According to MS-B86bl, tetragonal TiAgAl₂ [P4mm] has a calculated energy band gap of 0.00 eV. At the PBEsol+D3(BJ) level, tetragonal CsRbSr₂Sb₂ [P4mm] shows a calculated energy band gap of 1.03 eV. At the r²SCAN+SOC level, the (010) monoclinic Cu₂HgGeS₃Te surface [Cm] (11.9 Å thick layer) shows a calculated energy band gap of 0.86 eV. At the r2SCAN meta-GGA level, tetragonal Ca₅RhPd₄ [P4/mmm] shows a calculated energy band gap of 0.00 eV. At the HSE06 hybrid DFT level, the (100) tetragonal BaPdSiGe₂ surface [I4mm] (4.5 Å thick layer) shows a calculated energy band gap of 0.00 eV. At the DFT (PBEsol) level, the (100) surface of KGaPo2 [I4/mcm] (8.7 Å film) shows a calculated energy band gap of 1.10 eV. At the HSE06 hybrid DFT level, ZrNb3Ta2Au4 [Amm2] shows a calculated energy band gap of 0.00 eV. According to HISS, the (110) tetragonal Ba₄CaAg surface [P4/mmm] (5.8 Å thick layer) has a calculated energy band gap of 0.00 eV. At the HISS level, a (10-10) film of BaCa3Pd (about 14 Å thick (on the ordered crystal's own axes), with Sr for the outermost Ba) shows a calculated energy band gap of 0.00 eV. According to HSE06 hybrid DFT, the (101) tetragonal K₂SCl₄Br₂ surface [I4/m] (5.7 Å thick layer) has a calculated energy band gap of 3.03 eV. At the DFT (PBEsol) level, P2-NaCoO₂ [P6₃/mmc] shows a calculated energy band gap of 0.79 eV. According to HSE06 hybrid DFT, tetragonal ScNi₄As₂ [P4₂/mnm] has a calculated energy band gap of 0.00 eV. According to HSE06 hybrid DFT, tetragonal Cu₂NiIn [P4/nmm] has a calculated energy band gap of 0.00 eV. At the HSE06 hybrid DFT level, the (11-20) trigonal LaSnSbO₆ surface [P312] (10.7 Å thick layer) shows a calculated energy band gap of 4.06 eV. Measurements on Cr3C2 (Pnma) find a band gap of 0 eV (metallic, no gap). At the DFT-LDA level, orthorhombic Cr₃C₂ [Cmcm] shows a calculated energy band gap of 0.00 eV. At the HSEsol level, triclinic ZrTiTe₆ [P-1] shows a calculated energy band gap of 0.00 eV.